3C-silicon carbide (F-43m), Fe-for-C substitution, q = +1, S = 1/2, Fe displaced into an interstitial-vacancy-like configuration, without electron-phonon scattering | PBEsol (partly with r²SCAN force constants) + T-matrix and Boltzmann transport (remark: the same calculation in r2SCAN missed its lab check on dopants that give free carriers; the defect's scattering is probably a little low; leaves out scattering by the defect's spin or reorientation; may not be converged in the phonon mesh; from a small supercell, whose images affect the defect strongly; rough, as it relaxed to another structure than r2SCAN's; that move may be an artifact of one k-point; sensitive to a small gap between the defect's levels) | κ_L at 300 K with 1 × 10¹⁷ defects/cm³: 479 W m-1 K-1 | lattice component of the thermal conductivity at 300 K with 1 × 10¹⁸ defects per cm³: 453 W m-1 K-1 | k_L (300 K, defect conc. 1e19 cm⁻³): 329 W m-1 K-1 | κ_ph (T = 300 K, N_def = 1 × 10²⁰ cm⁻³): 151 W m-1 K-1